r2SCAN+rVV10 gives the reaction Sr-O + NH3 → Sr-NH2 + H-O of one molecule with one Sr-O bond in a-SrTiO3 (a 2.61-Å bond chosen so that the product is low in energy, with 8 O on the attacked Sr and 1 Ti plus 3 Sr on the leaving O at 87°, 104° and 159° to the bond) (remark: not checked against measurements; a learned potential made the glass; other bonds change too; the search is unsure in glasses with a metal) an energy of the pre-reaction complex relative to the gas-phase molecule and the bare glass of 0.17 eV.

harmonic transition-state theory on optB88-vdW//rev-vdW-DF2 predicts that the bond scission of adsorbed CHCHCHCHC that gives CHCHCH* and CHC* on the Si-terminated (110) surface of Mo5Si3 (remark: the same calculation in rev-vdW-DF2 missed its lab check on barriers) has a log10 of the rate constant of the forward reaction in s⁻¹ at 200 °C of 1.1, a log10 of the rate constant of the forward reaction in s⁻¹ at 300 °C of 3.3, a log10 of the rate constant of the forward reaction in s⁻¹ at 400 °C of 4.9 and a 300 °C reverse rate constant per site at unit coverages, log10(k/s⁻¹) of 4.6.

harmonic transition-state theory on optB88-vdW//rev-vdW-DF2 predicts that the surface step Rh(acac)3* → Rh(acac)2* + acac* on a slab of Rh(111) carrying 3.8 preadsorbed CO per nm² (1.57 nm² cell, acac: acetylacetonate) (remark: the same calculation in rev-vdW-DF2 missed its lab check on clean surfaces' barriers; any barrier to entering the layer is left out; DFT didn't follow the whole path; may be too fast, as any rise to the separated fragments isn't counted) has a log10 γ (reaction probability per gas-phase collision with the surface, no blocking by the layer, 300 °C) of 0.0.

r²SCAN predicts that an H atom (neighbours Ga at 1.62 Å (which has 3 O), Ga at 1.98 Å (4 O); nearest O at 2.58 and 2.62 Å) at an O vacancy holding one H (charge 0; as H on metal; the missing O was bonded to 1 In and 2 Ga; nearest metals Ga at 1.8 Å, Ga at 2.0 Å, In at 2.5 Å, In at 2.6 Å and Ga at 3.5 Å) in a-InGaZnO (In:Ga:Zn = 2:3:1) (remark: a learned potential made the glass; it may ionize in a larger cell; this form is never the stable one in HSE06) has an integrated s spin density within the atom's PAW sphere of 0.004 electrons.

HSE gives Fe on Pb's site in PbZrO3 in Pbam (on the 4g site with 4 O neighbours at a mean 2.50 Å) (remark: a charge may not be stable; this method missed its lab check) a lowest thermodynamically stable charge state of -3 e.

rev-vdW-DF2 predicts that Ru(CH3)Cp(CO)2 adsorbed on Ru(0001) precovered with 7.5 CO per nm² (1.59 nm² surface supercell) has a minimum Ru(ads)-Ru(surf) bond distance of 2.78 Å, a minimum adsorbate–surface C–Ru distance of 2.10 Å, a minimum adsorbate–surface O–Ru distance of 2.15 Å, a longest ruthenium-carbon bond length in the adsorbate of 2.36 Å, a length of the longest C-C bond within the adsorbed species of 1.45 Å and an intra-adsorbate C–O bond length of 1.25 Å.

r2SCAN+rVV10 gives one adsorbed Al atom on a (110)-oriented Cu substrate compressed by 1.5% along both in-plane directions (remark: not checked against measurements) an adatom migration barrier for hopping in the most favourable direction of 0.246 eV, a hopping barrier in the direction with the second-lowest diffusion barrier of 1.171 eV and an activation barrier for atomic exchange between the adatom and the surface layer of 0.217 eV.

optB88-vdW//rev-vdW-DF2 gives the reaction CCCHCCF* → CCCHCC* + F* on Al/Cu-terminated θ-CuAl2(101) (remark: not checked against measurements) a reaction energy with each species adsorbed separately of -1.81 eV.